Simulation summary

With hybrid DFT (HSE06), we obtain for a neutral Mg-on-Pd antisite (site 3 of 4) in Ca3MgPd8 [Cm] (36-atom cell, from the pure elements) (remark: doubtful: it includes the strain energy of another functional's geometry) a formation energy of -0.38 eV.
With rev-vdW-DF2, we obtain for a (100)-oriented surface of BaPt$_{2}$Al$_{2}$ [P4/nmm] (4.4 Å thick film) a density of states within about 0.2 eV of the Fermi level of 0.397 states/eV per atom.
With r2SCAN+SOC, we obtain for SrZn$_{2}$InGa [I4mm] a density of states within about 0.4 eV of the Fermi level of 0.340 states/eV per atom.
Calculations on the (11-20) surface of Cd3Hg2STe4 [R3m] (4.5 Å film) with DFT (r2SCAN) yield a theoretical band gap of 2.04 eV.
Calculations on Co substituting for Fe (next to 1 Al and 13 Fe) in Fe8Al [I4/mmm] (1 in 24) with MACE-MPA-0 (machine-learned potential) yield a substitution energy of -0.05 eV.
Calculations on Cs$_{4}$BeAsP [R3m] with vdW-DF3-opt1 yield a mean electron effective mass of 0.31 m_e.
With r2SCAN+SOC, we obtain for a (010)-oriented surface of K$_{2}$PdS$_{2}$ [Cmc2$_{1}$] (22.9 Å thick film) a theoretical band gap of 0.42 eV.
With rVV10, we obtain for Sn replacing Mg (Sn$_{\mathrm{Mg}}$) in Mg$_{4}$Pd$_{3}$In [P4/mmm] (on 1 of 16 sublattice sites) (remark: doubtful: it includes the strain energy of another functional's geometry) a substitution energy of 0.62 eV.